Simulation summary

We ran r2SCAN on EuSnI4 (space group P2/c) and found that its bulk elastic modulus is 19 GPa.